Calculated properties

- sapphire (alumina), Cl$_{O}$–Mg$_{Al}$, charge +1, spin 1/2, about C1 symmetry, nucleus: Cl with 3 Al at 2.13 to 2.26 Å and 1 Mg at 2.32 Å, part of the defect, 2.75 Å from the atom with the most spin: HSE06 (remark: this charge is never the stable one; the isotropic part lacks core polarization; in a test radical the isotropic part was over 25% off the all-electron value) ³⁵Cl A-tensor eigenvalue with the smallest absolute value -1.85 MHz, principal component of A(³⁵Cl) with the second-largest magnitude -1.87 MHz, ³⁵Cl HFC tensor principal component (largest in magnitude) 3.37 MHz